Calculated properties

Within PBEsol on HSE06 geometries, a Ca-on-Hf substitution next to a Ta-on-Hf substitution (Ca_Hf–Ta_Hf) in monoclinic HfO₂ (P2₁/c) (charge 0, spin 1/2, about C1 symmetry) (remark: this charge is never the stable one) is found to have a total spin population on the Ca atoms of 0.01 electrons, a total spin population on the Hf atoms of -0.01 electrons, a total spin population on the O atoms of 1.00 electrons and a total spin population on the Ta atoms of 0.00 electrons.